DFT results

InGa$_{2}$Al$_{3}$P$_{6}$ in Cm was studied in PET-MAD-S 1.6 (machine-learned potential), where its bulk modulus equals 77 GPa.
Within DFT-r2SCAN, B2 AlRu is found to have a bulk modulus of 221 GPa. In the lab, it shows a bulk modulus of 208 GPa.